{"compound": "diamond cubic Si", "space_group": "Fd-3m", "system": "C on Si's site next to interstitial Cl, charge +1, C1 symmetry, local vibrational mode: the 3rd highest of 3", "method": "r2SCAN", "harmonic vibrational frequency shift on substituting ¹³C for the defect's ¹²C [cm⁻¹]": -17.1}
{"compound": "4H-SiC", "system": "B at the C position complexed with a native C interstitial, 4H polytype, charge -1, Cs symmetry, local vibrational mode: the 2nd highest of 3 found about its light atoms", "method": "r2SCAN", "harmonic vibrational frequency shift on substituting ¹³C for the defect's ¹²C [cm⁻¹]": -29.6}